First-principles data

Pd$_{2}$Si contact to CdSe(0001) by DFT (r2SCAN) → interface energy 1.15 J/m²
AgTaF$_{6}$(001) deposited on hexagonal GaN(10-10) by r²SCAN+rVV10 → work of separation 0.926 J/m², shortest distance across 2.13 Å, interface dipole -0.660 eV
Al$_{3}$Ca gate electrode on a-SiO$_{2}$ by r²SCAN with HSE06 band edges (remark: a learned potential made the glass; doubtful) → hole barrier 5.97 eV
sodium cadmium fluoride (Na$_{2}$Cd$_{3}$F$_{8}$) [R-3m] by a fit to the RPA's screening (on r²SCAN's bands) → inverse range of the screening 1.37 Å⁻¹
Ru(0001) in contact with HfGeO$_{4}$(001) by r²SCAN+rVV10 (remark: this method failed a lab check: a work of adhesion's change between two substrates) → work of separation 1.70 J/m², work of adhesion (at most twice the metal's surface energy) 1.70 J/m², contact angle 118 degrees
InN(10-10) deposited on ZnO(11-20) by r²SCAN+rVV10 → work of separation 1.56 J/m², shortest distance across 1.96 Å, interface dipole -0.278 eV
Si(110) deposited on Cu$_{2}$GeSe$_{3}$(010) by r²SCAN+rVV10 → work of separation 2.16 J/m², shortest distance across 2.24 Å, interface dipole -0.0867 eV
TiN(100) deposited on Ba$_{2}$PbO$_{4}$(001) by r²SCAN+rVV10 (remark: this method failed a lab check: work of separation) → work of separation 1.98 J/m²
In$_{0.9375}$Al$_{0.0625}$As$_{0.3125}$P$_{0.6875}$/InP interface, pseudomorphic on InP(001) by HSE06 + spin-orbit coupling → electron barrier from the first layer into the second 0.0651 eV, hole barrier from the first layer into the second 0.170 eV, theoretical first layer's gap 1.15 eV, theoretical second layer's gap 1.38 eV
Ba on CdS(000-1) by r²SCAN with HSE06 band edges (remark: this method failed a lab check: a barrier's change between two contacts on one III–V crystal; this method failed a lab check: a barrier's change between two nitrides or other such compounds on Si or Ge) → electron barrier -0.244 eV, hole barrier 2.41 eV
Fd-3m Bi2Ru2O7(100) on P4/nmm CaHCl(001) by r²SCAN+rVV10 with HSE06 band edges (remark: this method failed a lab check: a barrier's change between two metals on one substrate) → electron barrier 2.38 eV, hole barrier 2.54 eV
PbSnO$_{3}$/Ba$_{0.5}$Sr$_{0.5}$HfO$_{3}$ interface, pseudomorphic on PbSnO$_{3}$(001) by a dielectric-dependent hybrid + spin-orbit coupling (remark: this method failed a lab check: barrier for electrons) → electron barrier from the first layer into the second 2.04 eV
TiSe$_{2}$(0001) deposited on HfPdSn(110) by r²SCAN+rVV10 (remark: this method failed a lab check: work of separation) → work of separation 1.44 J/m²
Fm-3m Ag(110) on Pm-3m BaZrO3(100), fit 2 by r²SCAN+rVV10 (remark: this method failed a lab check: work of separation) → work of separation 1.07 J/m²
F-43m ZnTe(110) on R-3m KSmS2(10-14) by r²SCAN+rVV10 with HSE06 band edges (remark: 4f levels left out) → valence offset (film less substrate) 1.14 eV, conduction offset (film less substrate) 0.0805 eV
TaN(10-10) [P-62m] deposited on Ni$_{2}$In$_{3}$(10-10) by r²SCAN+rVV10 → shortest distance across 2.25 Å